Calculated properties

rVV10 run on Ba₂Cu₂CoO₂Se₂ (I4/mmm, #139) (remark: doubtful: it includes the strain energy of another functional's geometry) finished: formation energy per atom = -1.33 eV per atom